Fe3Pt13 in Amm2 by DFT-r2SCAN → elastic stiffness constant C44 43.5 GPa, elastic stiffness constant C55 92.9 GPa, elastic stiffness constant C66 45.9 GPa
YMgPd4In2 in R-3m by DFT-r2SCAN → elastic stiffness constant C11 181 GPa, elastic stiffness constant C12 88.8 GPa, elastic stiffness constant C13 85.2 GPa, elastic stiffness constant C33 156 GPa, elastic stiffness constant C44 29.6 GPa, elastic stiffness constant C14 -14.6 GPa
PtRh2Te6 in No. 162 by r²SCAN+rVV10 → elastic stiffness constant C11 128 GPa, elastic stiffness constant C12 60.9 GPa, elastic stiffness constant C13 34.5 GPa, elastic stiffness constant C33 65.6 GPa, elastic stiffness constant C44 24.8 GPa, elastic stiffness constant C15 6.8 GPa
Sc6Si2SeS3 in No. 12 by DFT-r2SCAN → elastic stiffness constant C44 83.0 GPa, elastic stiffness constant C55 54.0 GPa, elastic stiffness constant C66 52.1 GPa, elastic stiffness constant C15 12.7 GPa, elastic stiffness constant C25 -8.2 GPa, elastic stiffness constant C35 -7.4 GPa